Computed values

r2SCAN meta-GGA run on Sc3S4 (scandium sulfide) (No. 139), +1.6% biaxial strain in the (100) plane finished: total EPC strength λ = 0.279, electronic MFP λ_e (T = 300 K) = 8.130 nm
SG4 run on K3H2F (Immm), at 4.5 GPa finished: calculated bandgap energy = 3.87 eV
PET-OMat-S (machine-learned potential) run on intermetallic Mo2IrNi (No. 25) finished: bulk modulus = 256 GPa
r2SCAN meta-GGA run on Ba2SrF6 (barium strontium fluoride) (No. 71) finished: volume = 18.6 A^3/atom
HISS run on HfZrN (hafnium zirconium nitride) (No. 65) finished: volume = 15.6 A^3/atom
WC run on intermetallic LaPd3Au2 (No. 191) (remark: doubtful: it includes the strain energy of another functional's geometry) finished: heat of formation = -0.58 eV per atom
DFT (PBEsol) run on Pb2Sn2HgS5 (Cm), +0.75% biaxial strain in the (010) plane finished: volume = 24.8 A^3/atom
LAK run on ScNbSe4 (P2/c) (remark: doubtful: it includes the strain energy of another functional's geometry) finished: heat of formation = -1.07 eV per atom